compound & space group & system & observed & theory & remark & result \\
\hline
trigonal C1 Ge1 Si1 Sn1 & No. 156 & (11-20) slab, 3.7 Å film & - & PBE & - & surface energy 0.73 J/m2 \\
rhombohedral Ca1 Si1 Te3 & No. 160 & - & - & r2SCAN+rVV10 & doubtful: it includes the strain energy of another functional's geometry & energy of formation -0.47 eV/atom \\
orthorhombic Pt1 Re2 Ru1 Si2 & No. 31 & (100) slab, 7.9 Å film & - & PBE & doubtful: it includes the strain energy of another functional's geometry & surface energy 2.38 J/m2 \\
trigonal Ca1 Mg4 O24 Pb1 S6 & No. 147 & - & - & LDA & doubtful & mean electron mass 4.28 m_e \\
CdAl4 & R-3m & - & - & PBE & - & lowest optical phonon at the zone centre (negative if imaginary) 24.62 cm⁻¹ \\
orthorhombic Ni1 Ru1 Si2 & No. 31 & (010) slab, 5.5 Å film & - & PBE & - & work function 4.82 eV \\
rock salt TiN & No. 225 & (110) slab, 9.0 Å film & TiN (Fm-3m): work function = 3.74 eV (approximate value) & PBE & - & work function 3.08 eV \\
FeCoSi2 & P21 & - & - & PET-OMat-S (machine-learned potential) & - & energy of formation -0.56 eV/atom \\
orthorhombic Ge3 Si5 & No. 25 & Sb_Ge (site 2 of 2), under +1.5% of biaxial strain in the (001) plane, 1 in 12 & - & PET-OMAD-S (machine-learned potential) & - & substitution energy 0.74 eV \\
orthorhombic Hf1 N3 Ti1 Zr1 & No. 44 & neutral Ti_Hf, 30-atom cell & - & PBE & - & density of states within about 0.4 eV of the Fermi level 0.409 states/eV per atom \\
monoclinic Ge1 Si1 Ti1 & No. 15 & - & - & PBE & doubtful: it includes the strain energy of another functional's geometry & energy of formation -0.46 eV/atom \\
monoclinic Co1 Ni2 Pt1 Si4 & No. 11 & (100) slab, 7.7 Å film & - & PBE & - & density of states within about 0.2 eV of the Fermi level 0.468 states/eV per atom \\